Calculated properties

1. AlLu2LaO6 (#31): HISS calculated minimum direct band gap 6.106 eV
2. CuAgAuPd (#99): PBEsol ΔEf -0.08 eV per atom
3. Al4GaAsSb4 (#160): r2SCAN+D3(BJ) (remark: doubtful: it includes the strain energy of another functional's geometry) ΔEf -0.24 eV per atom
4. Ga3AuSc2 (#156), neutral Sc-on-Au antisite defect (Sc_Au), periodic cell with 36 atoms: HSE06 density of states N(E) averaged over approximately EF ± 0.4 eV 0.279 states/eV per atom
5. Pt2S3Se, 2D form: HSE06 E_vac − E_CBM 4.35 eV
6. Zr5Si3N (P63/mcm), Ge substituting for Si, 1 in 12: PBEsol substitution energy E_sub 0.01 eV
7. PrZnSbO (P4/nmm): LDA+U max. atomic spin moment ms 1.925 Bohr magnetons
8. V2Co2O7(010) surface (#12), film 8.5 angstroms in thickness: PBEsol workfunction 5.83 eV